First-principles data

potassium sodium yttrium chloride KNa2YCl6 (space group R3, rhombohedral) / r²SCAN / calculated band gap: 5.91 eV
AuCu4Sn (space group F-43m) / HSE06 / calculated band gap: 0.00 eV
NaZnAs (space group P-6m2) / HSE06 / calculated band gap: 0.78 eV
magnesium zinc cadmium selenide Mg2ZnCdSe4 (space group Cm, monoclinic), (010) plane strained biaxially by +1% / PBEsol / calculated band gap: 1.41 eV
NiIrCo2 intermetallic (space group F222, orthorhombic) / PBEsol+DMFT / calculated band gap: 0.00 eV
Pd2B (space group Pnnm), -3.6% biaxial strain in the (100) plane / HSE06 / calculated band gap: 0.00 eV
AlBN2 (space group Pc), +1% uniaxial strain along [001] / evGW@r²SCAN / calculated band gap: 4.56 eV
HfMgN4TiZn (space group P2/m, monoclinic), (001) plane strained biaxially by +1.2% / PBEsol+DMFT / calculated band gap: 1.52 eV
BeZnSi2P4 (space group I-4) / r²SCAN / calculated band gap: 1.56 eV
Be2SeS (space group Cmmm) / B1WC / calculated band gap: 3.93 eV
barium strontium telluride Ba4SrTe5 (space group R-3m, rhombohedral), uniaxially strained by +3.6% along [0001], zero transverse strain / optB88-vdW / calculated band gap: 1.66 eV
NaLuO2 (space group P63/mmc), at 2 GPa / rev-vdW-DF2 / calculated band gap: 3.52 eV
gallium aluminum antimonide GaAl2Sb3 (space group P3m1, trigonal), at 6 gigapascals / GW (G0W0@PBE) / calculated band gap: 1.30 eV
CsRb2KS2 (space group P-4m2), +1.2% uniaxial strain along [100] / mTASK / calculated band gap: 5.78 eV
Hf4RhIn intermetallic (space group P4/mmm, tetragonal), (001) plane strained biaxially by -2.4% / HSE06 / calculated band gap: 0.00 eV
As3Hf3NP2Zr3 (space group Cm, monoclinic) / HSE06 / calculated band gap: 0.00 eV
CaLaPtCu (space group P3m1) / PBEsol / calculated band gap: 0.00 eV
magnesium sulfide MgS2 (space group Pa-3, cubic) / HSE03 / calculated band gap: 3.31 eV
In3PSb2 (space group P3m1, trigonal) / LDA / calculated band gap: 0.00 eV
rhombohedral Se (space group R-3), at 6 GPa / LDA / calculated band gap: 0.23 eV [experimental value: Se (rhombohedral (Se6 rings), R-3) at ambient pressure: band gap = 1.9 eV]
rubidium lanthanum oxide RbLaO2 (space group R-3m, rhombohedral) / HSE06@PBE / calculated band gap: 4.93 eV
lithium silver indium telluride LiAgIn2Te4 (space group I-4, tetragonal), cell parameters taken from LiAgGa2Te4 / vdW-DF3-opt1 / calculated band gap: 1.03 eV
In2GaAlP4 (space group Cm) / evGW0@r²SCAN / calculated band gap: 2.12 eV [experimental value: Al0.25Ga0.25In0.5P (alloy, F-43m): band gap = 2.25 eV (disordered alloy, at direct-indirect crossover composition)]
HfZr2Co3Zn3In3 (space group Imm2), +1.5% biaxial strain in the (001) plane / HSEsol (remark: doubtful: the gap is so narrow that the bands may be crossed or inverted) / calculated band gap: 0.12 eV
barium platinum phosphide Ba4PtP (space group P2/m, monoclinic), (010) plane strained biaxially by -0.5% / rMGGAC / calculated band gap: 0.00 eV
barium magnesium oxide Ba3MgO4 (space group Pm-3m, cubic) / r²SCAN / calculated band gap: 1.13 eV
Be3HgS2Se2 (space group Pmm2, orthorhombic), (001) plane strained biaxially by +1.6% / GW (G0W0@PBE) / calculated band gap: 2.53 eV
MgHfF6 (space group R-3), on the lattice of MgTiF6 / revPBE0+SOC / calculated band gap: 10.92 eV
C2N4Si (space group Pn-3m, cubic), at 2 gigapascals / LDA / calculated band gap: 4.26 eV
BeGaAlSe4 (space group I-4) / HSE06 / calculated band gap: 2.80 eV
CdAsS2Br (space group C2/m) / Hartree-Fock+SOC / calculated band gap: 7.64 eV
scandium gallium aluminum nitride ScGaAl2N4 (space group P4mm, tetragonal), at 6 gigapascals / M08-HX / calculated band gap: 4.66 eV